Computed values

1. LaPd2In in #194, 2 GPa: DFT (LDA) calculated band gap Eg 0.0 eV
2. SnGe3O8 in Cmmm, -2.4% uniaxial strain along [010]: HSE06@PBE calculated Eg^dir 3.110 eV